DFT results

[ωB97X-D3(BJ)] gaseous SnCl(OH)3⁻, doublet, anion of: chlorotrihydroxotin: largest O-Sn-O angle = 108 degrees